First-principles data

C$_{10}$H$_{18}$N$_{4}$O$_{3}$ (No. 63)
functional: r2SCAN+rVV10
distance to the next valence band: 0.00 eV

HoTb$_{2}$Tl$_{3}$Te$_{6}$ (No. 12)
functional: r2SCAN+rVV10
distance to the next valence band: 0.91 eV

Cu$_{2}$SrO$_{2}$ (No. 141)
functional: DFT (r2SCAN)
distance to the next valence band: 0.00 eV

C4H7N3O5S (Cc)
functional: r2SCAN+rVV10
distance to the next valence band: 0.00 eV

YK$_{2}$IO$_{6}$ (No. 225)
functional: DFT (r2SCAN)
distance to the next valence band: 0.00 eV

Ge$_{3}$SeS$_{2}$ (No. 11)
functional: r2SCAN+rVV10
distance to the next valence band: 0.19 eV

WTa$_{2}$Ba$_{4}$O$_{12}$ (No. 160)
functional: DFT (r2SCAN)
distance to the next valence band: 0.00 eV

W$_{2}$MgLi$_{2}$O$_{8}$ (No. 2)
functional: DFT (r2SCAN)
distance to the next valence band: 0.23 eV

AgFr$_{5}$O$_{2}$Te (No. 123)
functional: r2SCAN+rVV10
distance to the next valence band: 0.00 eV

BaNiO2 (Cmcm)
functional: r2SCAN+U
distance to the next valence band: 0.30 eV

C$_{7}$H$_{16}$N$_{2}$O$_{9}$ (No. 18)
functional: r2SCAN+rVV10
distance to the next valence band: 0.00 eV

AlF$_{3}$ (No. 65)
functional: DFT (r2SCAN)
distance to the next valence band: 0.07 eV

Cs2TlAlF6 (Fm-3m)
functional: DFT (r2SCAN)
distance to the next valence band: 0.99 eV

PbIrRbH$_{6}$ (No. 156)
functional: DFT (r2SCAN)
distance to the next valence band: 0.75 eV

ThNaKCl$_{6}$ (No. 163)
functional: r2SCAN+rVV10
distance to the next valence band: 0.00 eV

CoCuSiS$_{4}$ (No. 74)
functional: DFT (r2SCAN)
distance to the next valence band: 0.00 eV

C$_{8}$H$_{4}$N$_{16}$O$_{2}$ (No. 14)
functional: r2SCAN+rVV10
distance to the next valence band: 0.00 eV

Rb2Mg2InCl7 (I4/mmm)
functional: r2SCAN+rVV10
distance to the next valence band: 0.72 eV

Pb$_{2}$KBr$_{5}$ (No. 140)
functional: r2SCAN+rVV10
distance to the next valence band: 0.00 eV

K$_2$CuAsBr$_6$ (Fm$\bar{3}$m, cubic)
functional: r2SCAN+rVV10
distance to the next valence band: 0.49 eV

MoNa$_{6}$Br$_{12}$ (No. 148)
functional: r2SCAN+rVV10
distance to the next valence band: 0.01 eV

BaTeSe$_{2}$ (No. 10)
functional: r2SCAN+rVV10
distance to the next valence band: 0.76 eV

Ta$_{2}$Lu$_{2}$O$_{7}$Cl$_{2}$ (No. 12)
functional: DFT (r2SCAN)
distance to the next valence band: 0.13 eV

ZnDyPO (No. 166)
functional: DFT (r2SCAN)
distance to the next valence band: 0.00 eV